r2SCAN run on indium gallium oxide (amorphous, 1 In per 2 Ga), In atom (bonded to 5 O and 1 H; to 6 O without the defect; 1.79 Å from the defect) at an O vacancy holding one H (charge -1; as H on metal; the missing O was bonded to 2 In and 1 Ga; nearest metals Ga at 1.5 Å, In at 2.0 Å, In at 2.4 Å, Ga at 3.0 Å and Ga at 3.4 Å) (remark: such values missed their lab check, which had only other elements; a learned potential made the glass; metals trap two of the electrons, and in HSE06 such forms are almost never as stable as charge +1) finished: C_Q (e²qQ/h) of ¹¹⁵In = -321 MHz, quadrupolar asymmetry parameter η_Q = 0.66
HISS run on H interstitial in low-density amorphous InGaZnO4 (5.24 g/cm³), 168-atom sample no. 8 (remark: a learned potential made the glass; not checked against measurements) finished: position of the (+1/-1) defect level below the bottom of the conduction band (energetically most favourable site for each charge, hydride centres only at -1) = -0.51 eV, (+1/-1) charge transition level below the conduction band minimum, between the most stable site of each charge state = -0.37 eV
HSE06 on r²SCAN+rVV10 geometries run on 4-layer-thick MoSe2 film with an AbA/CaC/AbA/BaB layer sequence, sites lettered from the bottom, anions in capitals (remark: not checked against measurements) finished: vacuum-aligned VBM at Γ (upper-side vacuum) = -5.465 eV, VBM weight on layer 1 from the bottom = 9 %, VBM weight on layer 2 from the bottom = 36 %, VBM weight on layer 3 from the bottom = 44 %, VBM weight on layer 4 from the bottom = 12 %, conduction band edge E_c at 0.56 of the Γ–K distance from the zone center, relative to the vacuum level on the upper side = -3.917 eV
RPBE//rev-vdW-DF2 run on reaction Ru(cod)(CO)* → Ru(cod)* + CO* on Ru(0001), cod: 1,5-cyclooctadiene (remark: an earlier saddle may be higher) finished: transition-state energy relative to the adsorbed reactant = 0.53 eV
r²SCAN+rVV10 with HSE06 band edges run on cubic aluminium antimonide, substitutional C impurity at the Al site, in the growth that favours it most, with chemical potentials relative to the elements of 0 eV for C and -0.48 eV for Al (remark: not checked against measurements) finished: E_form at the VBM (q = +1) = 3.63 eV, E_form at the VBM (q = 0) = 4.32 eV, E_form at the VBM (q = -1) = 5.43 eV, E_form at the VBM (q = -2) = 7.49 eV, E_form at the VBM (q = -3) = 9.46 eV, formation energy ΔE_f with the Fermi level at the center of the bandgap = 4.32 eV
B2GP-PLYP-D3(BJ)//ωB97X-D3(BJ) run on the gas-phase ion-pair formation e⁻ + SnF(OH) → Sn(OH)⁺ + F⁻ + e⁻ (remark: not checked against measurements) finished: thermochemical threshold at 0 K = 8.60 eV
r²SCAN+rVV10 run on unsupported (100) nanosheet comprising 6 cationic layers of orthorhombic Pca21-Hf0.5Zr0.5O2, polar axis c, Hf and Zr in alternate planes, 1×2 cell, bare, doped with 1 Si for Hf per 51 Å² cell, dopants in the outermost cation layer at the face with the lower vacuum level before doping (remark: not checked against measurements; the doped film is only metastable) finished: average ECN of Si = 4.0, average Si–ligand distance in the first coordination shell = 1.672 angstrom, average q_Bader(Si) = 3.18 e, average change in the vectors between bonded atoms far from any dopant = 0.02 angstrom
ωB97M-V/SMD//B3LYP-D4 run on Si-N bond-breaking step in wet etching of hydrogen-rich nitride or polysilazane by aqueous HF2⁻ (cluster model SiH3-NHSiH3), 3 further explicit waters, etchant at 1 mol/L, associative path (remark: this method missed its lab check; the change with temperature is unreliable; ωB97M-V's Si-N barriers are far below those from measured etch rates) finished: activation free energy at 80 °C (largest rise from the reactants or any earlier minimum) = 53.0 kJ mol⁻¹, lg(k/s⁻¹) per bond from Eyring theory at 80 °C and c(etchant) = 1 mol/L = 5.0
PBE0-D3(BJ) run on gaseous SiH3I finished: electric dipole moment = 1.17 D, HOMO energy = -7.75 eV, calculated ΔE_HOMO-LUMO = 6.81 eV, zero-point correction = 66.1 kJ mol⁻¹, S° at 298 K = 271 J/(mol K)
r²SCAN-D4/SMD//B3LYP-D4 with 12 explicit outer waters run on aqueous half-reaction [RuOF4(H2O)] + 2 H⁺ + 2 e⁻ ⇌ [RuF4(H2O)2] (remark: the method's mean absolute error on like measurements is 0.30 V; spin-contaminated) finished: E°_red (vs. SHE) = 1.46 V
r²SCAN+rVV10 run on Zr adatom on a free-standing 1T-SnS2 monolayer containing a single top-layer S vacancy (remark: not checked against measurements; may not be converged; a trap on the path costs more to leave; from below, a trap on the path costs more to leave; the highest hop lies on one face, not in the crossing) finished: crossing barrier from the upper face to the lower face, with the landed adatom as initial state = 0.59 eV, E_a for penetration of the sheet from below, from the landing site = 1.36 eV
ωB97M-V//ωB97X-D3(BJ) run on Al + H2O dissociation channel of the isolated Al(OH2) molecule (remark: not checked against measurements; a structure keeps a stray imaginary mode; the neutral has a lower form) finished: dissociation energy at 0 K = 0.31 eV
r²SCAN+rVV10 run on 7-layer stack of H-MoTe2 in AbA BcB CaC AbA BcB CaC AbA stacking, sites lettered from the bottom, anions in capitals (remark: not checked against measurements) finished: VBM weight on layer 6 from the bottom = 52 %, VBM weight on layer 7 from the bottom = 22 %, conduction band edge E_c at 0.60 of the Γ–K distance from the zone center, relative to the vacuum level on the upper side = -4.220 eV, layer 1 contribution to the CBM (layers counted from the bottom) = 29 %, layer 2 contribution to the CBM (layers counted from the bottom) = 40 %, layer 3 contribution to the CBM (layers counted from the bottom) = 22 %
ωB97M-V//ωB97X-D3(BJ) run on gaseous GaH(NHMe), name: hydrido(methylamido)gallium (remark: not checked against measurements) finished: adiabatic ionisation energy = 6.63 eV
PBEsol ΔSCF on r²SCAN+rVV10 geometries run on surface-hydroxylated m-ZrO2(-111) (4.5 OH_br/nm²), Zr atom (in C6H18N3O3Zr; bonded to 3 N, and to 2 O of the surface) of the adsorbed product of the step O-Zr(NMe2)3* + O3 → O-Zr(NMe2)2(NMeCH2-OOOH)* (earlier: Zr(NMe2)4 binds at O-H and loses NMe2 as HNMe2), coverage 0.75 per nm² (remark: its lab check passed, but had no case like this; the product may have lower forms; less sure for a transition metal in a compound) finished: ΔBE(Zr 3d5/2) vs. the substrate peak = -0.66 eV
r²SCAN-D4/SMD//B3LYP-D4 run on Si–N scission reaction between F⁻ and a water-solvated silicon nitride cluster (Si(NH2)2F-NHSiH3), 2 further explicit waters, etchant at 1 mol/L, associative path (remark: this method missed its lab check; ωB97M-V's Si-N barriers are far below those from measured etch rates) finished: Δ‡G at 25 °C (greatest increase from the reactants or any preceding local minimum, counting those off the path) = 77.4 kJ mol⁻¹, lg(k/s⁻¹) per bond from Eyring theory at 25 °C and c(etchant) = 1 mol/L = -0.8
LAK on r²SCAN geometries run on a-InGaZnO (In:Ga:Zn = 3:2:1), O atom (bonded to 2 In and 1 Ga; 2.69 Å from the defect) at an O vacancy (charge +2; the missing O was bonded to 2 In, 1 Ga and 1 Zn; nearest metals Zn at 2.5 Å, In at 2.8 Å, Ga at 2.8 Å, In at 3.3 Å and In at 3.5 Å) (remark: such values missed their lab check; a learned potential made the glass; includes a lasting rearrangement of the glass; the sign means little, as η is near 1) finished: ¹⁷O quadrupole coupling constant (C_Q) = -2.44 MHz
PBE0-D3(BJ)//ωB97X-D3(BJ) run on gas-phase electron-impact dissociative ionization InFI + e⁻ → F⁺ + InI + 2e⁻ (remark: not checked against measurements) finished: thermochemical threshold at 0 K = 20.27 eV
CCSD(T)//ωB97M-V run on gas-phase reaction Rh(thd)(CO)2 + H2 → RhH(CO)2 + Hthd, thd: 2,2,6,6-tetramethyl-3,5-heptanedionato (remark: not checked against measurements; the saddle lies below the separated products; oxidative addition wasn't searched) finished: one-step enthalpic barrier at 298 K, measured from the isolated reactants = 126.4 kJ mol⁻¹
LAK on r²SCAN geometries run on cubic SiC (3C, F-43m) doped with 4.5×10²⁰ cm⁻³ Al (0.926% of the C sites), periodic array of neutral dopants, at the undoped r2SCAN lattice, no spin-orbit coupling (remark: not checked against measurements) finished: shift due to doping of the lowest-energy majority-spin level arising from the splitting of the valence band maximum (VBM) = -0.072 eV, share of the majority-spin VBM spectral weight carried by the lowest split level = 88 %, shift of the second-lowest majority-spin VBM-derived level upon doping = 0.978 eV, spectral weight of the second-lowest majority-spin level derived from the valence-band edge = 9 %
PBEsol ΔSCF on HSE06 geometries run on β-Ga2O3(001) capped with amorphous SiO2, Ga atom (bonded to 6 O at 1.89 to 2.12 Å; 1.9 Å into the β-Ga2O3 from the interface) in a stack (remark: atoms' shifts narrowly missed their lab check; one small model of the interface) finished: Ga 2p core-level shift relative to the mean binding energy inside the β-Ga2O3 = 0.34 eV, initial-state part of the Ga 2p shift (relative to the mean line inside the β-Ga2O3) = 0.15 eV, final-state (screening) part of the Ga 2p shift (relative to the mean line inside the β-Ga2O3) = 0.19 eV
r²SCAN+rVV10 run on Nb single atom on defective free-standing graphene with one C vacancy, at the transition state for passing through finished: atom-to-midplane distance of the sheet = 0.35 angstrom, Bader charge on the Nb atom = 1.70 e, Hirshfeld moment on Nb = 0.75 Bohr magnetons, total spin magnetic moment = 1 Bohr magnetons, shortest Nb-C distance = 1.90 angstrom, ΔE_def(sheet) = 4.05 eV
DD-RSH-CAM run on α-aluminium trifluoride, substitutional C impurity at the F site finished: C–F nearest-neighbour bond length for charge +3 = 1.23 angstrom, distance of the C atom from the lattice site, charge +3 = 1.78 angstrom, C–F nearest-neighbour bond length for charge +2 = 1.36 angstrom, distance of the C atom from the lattice site, charge +2 = 1.61 angstrom, C–F nearest-neighbour bond length for charge +1 = 1.31 angstrom, distance of the C atom from the lattice site, charge +1 = 0.62 angstrom
r²SCAN + harmonic transition-state theory run on Ni3Si (space group Pm-3m), B migration by the interstitial mechanism, under 1 bar each of B2H6 and H2, as if the solution stayed dilute and no compound formed (remark: not checked against measurements) finished: base-10 logarithm of the permeability in atoms per meter per second at 100 °C = -3.8, base-10 logarithm of the permeability in atoms per meter per second at 400 °C = 10.4
PBEsol ΔSCF on r²SCAN+rVV10 geometries run on (101)-oriented α-cristobalite SiO2 with 4.9 × 10¹⁴ surface F atoms/cm², surface F atom (bonded to Si; 0.5 Å below the surface's top heavy atom; one of 4 alike) (remark: its lab check passed, but had no case like this) finished: F 1s binding energy (referenced to the vacuum level, calibrated to one measured line) = 693.27 eV
r²SCAN-D4//PBE0-D3(BJ) run on gas-phase reaction Ta(NEt)(OEt)3 → Ta(NEt)(OEt)2 + OEt (remark: not checked against measurements) finished: bond dissociation enthalpy (BDE) at 298 K = 452.2 kJ mol⁻¹
ωB97X-D3(BJ) run on MoF6 + Si2H6 → Mo(SiH3)F5 + SiH3F silylation transition state in the gas phase, singlet path finished: r_Mo–F (breaking bond) = 1.96 angstrom, Mayer bond order of the breaking Mo–F bond = 0.62, length of the breaking Si–Si bond = 2.51 angstrom, Mayer bond order for the silicon–silicon bond being cleaved = 0.57, forming Mo–Si bond length = 2.99 angstrom, Mayer bond order (MBO) of the Mo–Si bond being formed = 0.44
HSE06 on r²SCAN geometries run on a-InGaZnO (In:Ga:Zn = 5:1:6), O atom (bonded to 4 In; 3.71 Å from the defect) at an O vacancy holding one H (charge -1; as H on metal; the missing O was bonded to 1 In, 1 Ga and 1 Zn; nearest metals In at 1.7 Å, In at 2.0 Å, In at 2.3 Å, Zn at 2.3 Å and Zn at 3.7 Å) (remark: such values missed their lab check; a learned potential made the glass; the structure isn't a minimum in HSE06; metals trap two of the electrons, and in HSE06 such forms are almost never as stable as charge +1) finished: ¹⁷O quadrupole coupling constant (C_Q) = -2.60 MHz
HSE06 (partly with r²SCAN force constants) + T-matrix and Boltzmann transport run on wurtzite gallium mononitride, substitutional Mo impurity at the Ga site, charge +3, no free-carrier scattering, 1e20 defects/cm³ (remark: the same calculation in r2SCAN missed its lab check on dopants that give free carriers; the defect's scattering is probably a little low; from a small supercell, whose images affect the defect strongly) finished: phonon thermal conductivity normal to the c-axis at 300 K = 128 W/m·K, κ_L ∥ c at 300 K = 115 W/m·K
PBEsol ΔSCF on r²SCAN+rVV10 geometries run on clean TiN(100) surface, surface Ti atom (bonded to 5 N, and to Cl of the adsorbate; level with the adsorbate-free surface's top heavy atom; one of 4 alike) beside intact adsorbed ZrCl4, coverage 0.86 per nm² (remark: its lab check passed, but had no case like this; its calibration, in a metal, may not carry over) finished: titanium 2p3/2 electron binding energy below the Fermi level after calibration against a single experimental peak = 454.82 eV
r2SCAN run on Rh (fcc) sigma-9 (114)[1-10] symmetric tilt boundary containing P, most stable site, one solute atom per 1.23 nm² finished: shortest P-Rh distance from the solute = 2.29 angstrom, Bader charge on the P solute atom = 0.11 e, atomic volume of the P solute (Voronoi) = 13.2 Å³
rev-vdW-DF2 run on pristine α-Al2O3(0001), ordered monolayer of the thiol C6HF5S (R-SH → RS* + H*, R = pentafluorophenyl, H* on a surface anion), 3.41 molecules per nm², 2 per cell (remark: this kind of calculation missed its lab check) finished: film thickness from the topmost atom of the uncoated substrate to the topmost atom of the monolayer, ignoring hydrogen = 6.5 angstrom